Computed values

crystal  space group  method  volume per atom [Å³/atom]
Ag2CdSiTe4  #39  r2SCAN  32